According to PET-MAD-S 1.6+D3(BJ) (machine-learned potential), rhombohedral In$_{6}$BAs$_{7}$ (R3m) has a bulk elastic modulus of 60 GPa.
According to DFT (PBEsol), antiperovskite Ti$_{3}$InC (Pm$\bar{3}$m) has a bulk elastic modulus of 159 GPa.
According to MACE-MPA-0+D3(BJ) (machine-learned potential), monoclinic ZrGeSi$_{4}$O$_{12}$ (C2) has a bulk elastic modulus of 34 GPa.
According to r²SCAN+rVV10, nickel has a bulk elastic modulus of 226 GPa. In experiments on it, the bulk modulus is 183 GPa (isothermal).